{"formula": "ZrIr2In", "sg": "I4/mmm", "case": "(100) surface, 4.3 Å film", "xc": "LDA", "remark": "doubtful", "DOS near E_F (about ±0.2 eV) [states/eV per atom]": 0.716}
{"formula": "(100) YGeS surface", "sg": "I4/mmm, #139", "case": "7.5 Å thick", "xc": "r2SCAN", "DOS near E_F (about ±0.2 eV) [states/eV per atom]": 0.430}
{"formula": "(100) ZrCuGa surface", "sg": "Pnma, #62", "case": "9.7 Å thick", "xc": "r2SCAN", "DOS near E_F (about ±0.2 eV) [states/eV per atom]": 0.863}
{"formula": "Sc2Pt5Zn", "case": "(100) film, about 8 Å thick (on the ordered crystal's own axes)", "xc": "optB86b-vdW", "DOS near E_F (about ±0.2 eV) [states/eV per atom]": 0.387}
{"formula": "(10-10) Ti6ZnTe2 surface", "sg": "P-62m, #189", "case": "18.3 Å thick", "xc": "PBEsol", "DOS near E_F (about ±0.2 eV) [states/eV per atom]": 1.120}
{"formula": "Y2ScAu", "sg": "Imm2", "case": "(010) surface, 10.2 Å film", "xc": "LDA", "DOS near E_F (about ±0.2 eV) [states/eV per atom]": 1.719}
{"formula": "(100) Y3CBi surface", "sg": "P4/mbm, #127", "case": "10.3 Å thick", "xc": "LDA", "DOS near E_F (about ±0.2 eV) [states/eV per atom]": 0.886}
{"formula": "TiIr2", "sg": "Cmmm", "xc": "r2SCAN-L", "DOS near E_F (about ±0.2 eV) [states/eV per atom]": 0.604}